Q: What does r²SCAN give for the tetragonal sodium niobate (1 0 2) surface (P4/mbm)?
A: The surface energy is 1.01 J/m2.

Task: estimate the r²SCAN result for the (10-12) surface of LaTiGe3 (P63/mmc).
Answer: surface energy 1.28 J/m2

Task: estimate the r²SCAN result for the (110) surface of Sc3Ga4 (Immm).
Answer: surface energy 1.24 J/m2

Q: What does r²SCAN give for the Nb5Al2C3 (10-11) surface (R-3m)?
A: The surface energy is 2.41 J/m2.

Task: estimate the r²SCAN result for the MnPdGe (21-31) surface (P-62m).
Answer: surface energy 1.18 J/m2

Task: estimate the r²SCAN result for the (103) surface of PrRh2Si2 (I4/mmm).
Answer: surface energy 1.54 J/m2

Q: What does r²SCAN give for the (011) surface of La3Ga2Al9 (Immm)?
A: The surface energy is 1.04 J/m2.

Q: What does r²SCAN give for the LuFe4Ge2 (1 2 0) surface (Pnnm)?
A: The surface energy is 1.74 J/m2.